Q: What does PBE give for Sn3GeO8 in Pmmm (+2.25% shear deformation between [001] and [010])?
A: The calculated bandgap energy is 0.47 eV.

Q: What does GW (G0W0@PBE) give for ZrHfO4 in P-4m2?
A: The calculated bandgap energy is 5.85 eV.

Q: What does HSE06@PBE give for LiNbTeO6 in R3?
A: The calculated bandgap energy is 3.85 eV.

Q: What does HSE06 give for Ag2S in Cmcm?
A: The calculated bandgap energy is 2.16 eV.
In the lab, Ag2S (P21/c) shows a band gap of 1.14 eV.